At the PBEsol on rescaled r2SCAN geometries level, an unsupported 4-nm-thick nanosheet with (111) faces, made of cubic iridium (Ir) [No. 225] (18 monolayers, 300 K, transport along [1-21]) (remark: not checked against measurements; a lower magnetic state may have been missed) shows a ballistic conductance per width of 88.1 G₀/nm, a ballistic conductance per cross-sectional area of 1.71 ×10¹⁵ S/m², a ratio to the bulk's ballistic conductance per area of 0.846 and a ratio to the bulk's conductivity (at the same constant relaxation time) of 0.739.